H-terminated Si(100)-(2×1) (one H per dimer atom), band of the antisymmetric C-H stretch of CH3 bonded to O (6 modes per cell) at the reacting site after the step Si-H* + Hf(OMe)4 → Si-Hf(OMe)3* + MeOH, 1.2 nm² per periodic cell by rev-vdW-DF2 (remark: the product may have lower forms) -> intensity-weighted mean harmonic frequency 2973 cm⁻¹
a-In–Ga–Zn–O with cation ratio In:Ga:Zn = 2:1:2, In atom (bonded to 5 O; 3.76 Å from the defect) at an O vacancy (charge 0; the missing O was bonded to 1 In, 1 Ga and 1 Zn; nearest metals Ga at 1.6 Å, In at 1.6 Å, Zn at 2.0 Å, In at 3.3 Å and Zn at 3.4 Å) by r²SCAN (remark: not checked against measurements; a learned potential made the glass; with the core hole its sign may differ) -> In 1s binding energy shift in the initial-state approximation, relative to the In mean in the pristine film 0.33 eV, change in the atom's initial-state In 1s binding energy on introducing the defect -0.10 eV
Ta [#229], Rh at a substitutional site (Rh<sub>Ta</sub>) by PBEsol on r²SCAN geometries (remark: not checked against measurements) -> Rh defect formation energy (reference: elemental bulk Rh) -1.28 eV
(101)-oriented alpha-cristobalite SiO<sub>2</sub> with 4.9 Q3 Si-OH surface sites per nm², band of the Si-O stretch of O bonded to In and Si (one mode per cell) at the reacting site after the step O-SiMe3* + InMe3 → O-InMe2* + SiMe4 (earlier: SiMe3(NMe2) binds at O-H and loses NMe2 as HNMe2), 1.6 nm² per periodic cell by GGA-PBEsol (remark: not checked against measurements; another conformer than in r2SCAN+rVV10; the product may have lower forms; rough, from few k-points) -> sum of the two in-plane components of the infrared intensity per cell 130 km/mol
zinc-blende SiGe [F-43m], Sb on Si's site next to interstitial F, an ordered alloy, charge 0, Cs symmetry, local vibrational mode: the 5th highest of 5 found about its light atoms, in a phonon gap by r²SCAN (remark: the defect has a further local mode, which wasn't calculated) -> mode kinetic energy fraction on the defect F 0.57, fraction of the mode's kinetic energy on a nearby Ge atom (larger contribution of 2 such atoms) 0.07, mode kinetic energy fraction on the smaller contributor of 2 nearby Ge atoms 0.07, angular deviation from ⟨110⟩ of the motion of the fluorine atom in the defect 1 deg
Ni3Si [Pm-3m], Ir on Si's site by optB86b-vdW on r²SCAN geometries (remark: not checked against measurements) -> solution energy of Ir relative to bulk Ir and bulk Si 2.83 eV
shorted MIM capacitor with a wurtzite Al<sub>0.67</sub>Sc<sub>0.33</sub>N(0001) dielectric and Pt(111) electrodes, N = 8 cation planes, ordered alloy, minority cation in zigzag chains, fcc Pt strained to the film, abrupt monodomain model, Ta monolayer substituted for the interfacial electrode plane at the top, polarization directed at the top interface by RPBE on r²SCAN+rVV10 geometries (remark: not checked against measurements; an electrode reconstructed) -> change of the top interface's conduction-band barrier relative to the unmodified interface -0.35 eV
pristine (001) facet of m-HfO<sub>2</sub>, C atom (bonded to 2 C and O) of intact adsorbed hexafluoroacetylacetone (enol), adsorbed at a surface density of 0.95 × 10¹⁴ per cm² by PBEsol ΔSCF on r²SCAN+rVV10 geometries (remark: its lab check passed, but had no case like this; the surface is metastable, as it has a lower form; at best metastable, as a reacted form is lower; a bond of the surface opens) -> binding energy E<sub>b</sub> of the carbon 1s level with respect to the vacuum level of the surface without adsorbates (calibrated to one measured line) 292.51 eV
hexagonal La<sub>2</sub>O<sub>3</sub>, H at an interstitial site neighboring Y at the La position (H<sub>i</sub>–Y<sub>La</sub>), charge 0, spin 1/2, about Cs symmetry, nucleus: O with 4 La at 2.35 to 2.43 Å and 1 H at 2.48 Å, 2.48 Å from the atom with the most spin by DD-PBE0 on HSE06 geometries (remark: this charge is never the stable one) -> ¹⁷O hyperfine coupling (A<sub>xx</sub> + A<sub>yy</sub> + A<sub>zz</sub>)/3 -10.6 MHz, anisotropic ¹⁷O hyperfine coupling constant b (A∥ = a + 2b) -9.27 MHz, oxygen-17 quadrupole coupling constant (QCC) -0.37 MHz, site spin magnetisation (Voronoi-cell integration) 0.051 electrons
Ag at the coincidence interface of Ru(0001) with Ta-terminated WC-type TaN(0001), one solute atom per 1.01 nm², matched at 16:13 surface cells, rotated by 13.9°, TaN strained by 2.2% and 2.2% by r²SCAN (remark: not checked against measurements; an idealized interface, with no sites tried inside the TaN) -> solute segregation energy to the lowest-energy site from a substitutional site in bulk Ru (negative if bound) -0.67 eV
HfZrO4 [Pc], Mg on Hf's site next to Sc on Hf's site, an ordered alloy, in its lowest form at each charge by r²SCAN (remark: the pair may not be bound; its two charges lie on unlike sites or axes; not checked against measurements) -> charge-state transition level (-/3-) referenced to the VBM 0.81 eV, ∂(ε(-1/-3) − E<sub>VBM</sub>)/∂P 4 meV/GPa, ∂(E<sub>CBM</sub> − ε(-1/-3))/∂P 9 meV/GPa
reaction Ti(CH3)Cl3* → Ti(CH3)Cl2* + Cl* on Al-terminated γ-TiAl(110) precovered with 8.8 Cl per nm², slab cell with a surface area of 1.37 nm² by harmonic transition-state theory on RPBE//rev-vdW-DF2 (remark: the surface itself rearranges; the layer rearranges into a lower form than its reference; an adsorbed state may be short-lived; counts from the reactant's rearranged layer; the top may be too high, as its layer is in a higher form than the reactant's; the search may have missed a lower arrangement of the layer; may include a further rebuilding of the surface; the layer is metastable; only an estimate, as no saddle converged; may be too fast, as any rise to the separated fragments isn't counted; the reactant is unbound in this method, so this means little) -> log10 k<sub>fwd</sub> (s⁻¹) at 200 °C -38.1, log10 k<sub>fwd</sub> (s⁻¹) at 300 °C -29.7, log10 k<sub>fwd</sub> (s⁻¹) at 400 °C -23.8
CHOH* on Rh(111) with C5H5 preadsorbed at 1.3 nm⁻², slab cell with a surface area of 1.57 nm² by RPBE//rev-vdW-DF2 (remark: the same calculation in rev-vdW-DF2 missed its lab check on clean surfaces) -> formation energy taking CH<sub>4</sub>(g), H<sub>2</sub>O(g) and H<sub>2</sub>(g) as reference states 1.93 eV
AlN, Zn at the Al position neighboring Mg at the Al position (Zn<sub>Al</sub>–Mg<sub>Al</sub>), charge 0, spin 1, about Cs symmetry, nucleus: Al with 4 N at 1.88 to 1.93 Å, 4.94 Å from the atom with the most spin by r²SCAN on HSE06 geometries -> ²⁷Al C<sub>Q</sub> 5.54 MHz, site spin magnetisation (Voronoi-cell integration) 0.000 electrons
cubic Y<sub>2</sub>O<sub>3</sub> [#206], Cl at the O position (Cl<sub>O</sub>), q = 0, S = 1/2, approximately C1 symmetry by PBEsol on HSE06 geometries -> total net spin on chlorine atoms 0.01 electrons, total net spin on oxygen atoms 0.35 electrons, total net spin on yttrium atoms 0.64 electrons
C [Fd-3m], B on C's site next to Mg on C's site, charge 0, Cs but nearly C3v symmetry, local vibrational mode: the highest of 2, mainly a stretch of C-B by r²SCAN -> harm. freq. 1400 cm⁻¹, harmonic LVM frequency for ¹⁰B instead of ¹¹B at the defect B site 1424 cm⁻¹, harmonic frequency with ¹³C replacing one ¹²C atom 1.51 Å from the defect's B 1386 cm⁻¹
zinc-blende GaAs [F-43m], Sn on As's site by DD-RSH-CAM (remark: this method missed its lab check) -> maximum stable charge state 1 e, lowest stable net charge -1 e
ZnSe, Ge at the Zn position (Ge<sub>Zn</sub>), μ<sub>tot</sub>(q = +1) = 1 μB, μ<sub>tot</sub>(q = 0) = 0 μB by DD-r²SCAN (remark: such values missed their lab check) -> emission FWHM at 0 K for electron capture in charge state +1 0.24 eV, photoluminescence linewidth at 0 K for recombination of a valence-band hole with the defect in charge state 0 0.21 eV
NbC [#225], Bi diffusion by exchange with a vacancy, on the C sublattice, in a pair with one C vacancy by RPBE on r²SCAN geometries (remark: not checked against measurements; the ideal crystal is unstable in this method; activation energies built on it missed their lab check) -> migration barrier in all three dimensions 3.12 eV, energy of the highest solute–vacancy exchange transition state above the lowest-energy solute–vacancy pair 2.66 eV
aluminum-doped Hf<sub>0.25</sub>Zr<sub>0.75</sub>O<sub>2</sub> in the polar Pca2_1 phase, Al on 12.5% of cation sites with compensating V_O on 3.12% of O sites, 0 GPa, Zr<sub>21</sub>Hf<sub>7</sub>Al<sub>4</sub>O<sub>62</sub> quasirandom supercell, single configuration, single domain, 1-axis on the long axis, 3-axis on the polarization vector as defined from cubic fluorite by LDA (remark: not checked against measurements; a more distorted form of the stress-free polar phase is lower) -> stiffness tensor element c<sub>11</sub> 327 GPa, stiffness tensor element c<sub>22</sub> 374 GPa, stiffness tensor element c<sub>33</sub> 360 GPa, stiffness tensor element c<sub>23</sub> 132 GPa, stiffness tensor element c<sub>13</sub> 113 GPa, stiffness tensor element c<sub>12</sub> 142 GPa
amorphous Ga-Zn-O with Ga:Zn = 1:1, O atom (bonded to 2 Ga and 1 Zn; 2.92 Å from the defect) at interstitial H (charge -1; as H on metal; nearest metals Ga at 1.6 Å, Zn at 2.1 Å, Ga at 2.9 Å, Zn at 3.0 Å and Zn at 3.3 Å) by LAK on r²SCAN geometries (remark: such values missed their lab check; a learned potential made the glass; usually not the lowest form at this charge; the sign means little, as η is near 1) -> electric quadrupole coupling constant C_Q of the O-17 nucleus -4.67 MHz
added Ge atom in a-La<sub>2</sub>O<sub>3</sub>, Fermi level at the middle of the band gap by r²SCAN+rVV10 on r²SCAN geometries (remark: not checked against measurements; a learned potential made the glass) -> thermodynamically stable charge state 2 e
clean Cu(111), reaction Co(C5H5)(CO)* → Co(C5H5)* + CO* (further dissociation; following CoCp(CO)2 → Co(C5H5)(CO)* + CO*; the grafted Co is bonded to three Cu of the surface), in-plane supercell area 0.88 nm² by transition-state theory on r²SCAN+rVV10 (remark: not checked against measurements) -> log10 of the rate coefficient for crossing the barrier, in s⁻¹, at 100 °C 2.6, log10 of the rate coefficient for crossing the barrier, in s⁻¹, at 200 °C 4.9, log10 of the rate coefficient for crossing the barrier, in s⁻¹, at 300 °C 6.4, log10 of the rate coefficient for crossing the barrier, in s⁻¹, at 400 °C 7.4
interstitial O near the interface of Al2O3 on cation-terminated In0.5Ga0.5As(001), 6.0 Å into the In0.5Ga0.5As from interface 2, the lower cation-terminated (001) face of In0.5Ga0.5As against Al2O3, bonded to 1 As + 1 Ga + 1 In at charge +2, bonded to 2 Ga + 2 In at charge -2 by HSE (remark: one site in one model; its depth differs with its charge; this method missed its lab check) -> A<sub>iso</sub>(75As) of the atom with the highest spin population, q = +1 76.3 MHz
GaN, interstitial N neighboring Ge at the Ga position (N<sub>i</sub>–Ge<sub>Ga</sub>), charge +1, spin 1/2, about C1 symmetry, nucleus: Ga with 4 N at 1.90 to 1.93 Å, 1.9 Å from the atom with the most spin by HSE (remark: the isotropic part lacks core polarization) -> A<sub>iso</sub>(⁶⁹Ga) 3.83 MHz, Ga-69 dipolar hyperfine constant A<sub>dip</sub> (A∥ = A<sub>iso</sub> + 2A_dip) 8.77 MHz
alpha-Al<sub>2</sub>O<sub>3</sub> [#167], N at the O position neighboring Mg at the Al position (N<sub>O</sub>–Mg<sub>Al</sub>), charge -1, spin 1/2, about C1 symmetry, nucleus: Al with 1 N at 1.88 Å and 5 O at 1.88 to 1.97 Å, 1.88 Å from the atom with the most spin by DD-PBE0 on HSE06 geometries -> ²⁷Al C<sub>Q</sub> -5.88 MHz, site spin magnetisation (Voronoi-cell integration) 0.003 electrons
amorphous In-Ga-O with In:Ga = 1:5, O atom (bonded to 2 In and 1 Ga; 3.12 Å from the defect) at an O vacancy (charge 0; the missing O was bonded to 1 In and 2 Ga; nearest metals Ga at 1.5 Å, Ga at 1.7 Å, In at 2.2 Å, Ga at 3.5 Å and Ga at 3.6 Å) by r²SCAN (remark: such values missed their lab check; a learned potential made the glass) -> electric quadrupole coupling constant C_Q of the O-17 nucleus -3.20 MHz, η<sub>Q</sub> 0.70
hydroxylated anatase TiO<sub>2</sub>(001) at a terminal OH coverage of 4.7 nm⁻², Ti atom (in I2Ti; bonded to 2 I, and to 2 O of the surface) of the adsorbed product of the step O-H* + O-TiI3* → (O)2TiI2* + HI (earlier: TiI4 binds at O-H and loses I as HI), adsorbed at a surface density of 0.78 × 10¹⁴ per cm² by HSE06 ΔSCF on r²SCAN+rVV10 geometries (remark: its lab check passed, but had no case like this; the real surface's full reconstruction is left out; the product may have lower forms; less sure for a transition metal in a compound) -> Ti 2p3/2 binding energy shift relative to the substrate peak -1.24 eV
a-In–Ga–Zn–O with cation ratio In:Ga:Zn = 1:3:6, H atom (neighbours Zn at 1.62 Å (which has 3 O), Zn at 1.86 Å (4 O); nearest O at 2.32 and 2.71 Å) at an O vacancy with one H 3.6 Å away (charge -1; as H on metal; the missing O was bonded to 4 Zn; the metals nearest to the vacant site are Zn at 1.6 Å, In at 1.6 Å, Zn at 1.9 Å, Zn at 3.3 Å and Zn at 3.5 Å) by HSE06 on r²SCAN geometries (remark: such values missed their lab check, which had only other elements; a learned potential made the glass; metals trap two of the electrons, and in HSE06 such forms are almost never as stable as charge +1) -> ²H quadrupole coupling constant C_Q 0.064 MHz, η<sub>Q</sub> 0.38
3C-SiC [#216], Au at an interstitial site (Au<sub>i</sub>) by r²SCAN (remark: the guest may have taken a host atom's site; this charge state isn't settled) -> d<sub>NN</sub>(Au–C) at q = +3 2.06 Å
the reaction Ni(iPr-amd)2(g) + AlI3(g) → NiAl(s) + HiPr-amd(g) + CH3CHCH2(g) + 2/3 CH3CCH(g) + CH3CN(g) + HCN(g) + 5/3 H2(g) + 3/2 I2(g), HiPr-amd: N,N'-diisopropylacetamidine, iPr-amd: N,N'-diisopropylacetamidinate by r²SCAN+rVV10//rev-vdW-DF2 (remark: this method missed its lab check, putting depositions too far uphill) -> reaction energy (electronic) 6.53 eV, ΔG at 200 °C with each gas at 1 bar 1.47 eV, ΔG at 300 °C with each gas at 1 bar 0.56 eV, ΔG at 400 °C with each gas at 1 bar -0.35 eV
gaseous Co(acac)(C2H4)⁻, doublet, anion of: (acetylacetonato)(ethylene)cobalt by B2GP-PLYP-D3(BJ)//ωB97X-D3(BJ) (remark: spin-contaminated) -> ΔE<sub>elec</sub> (quartet − doublet) 0.83 eV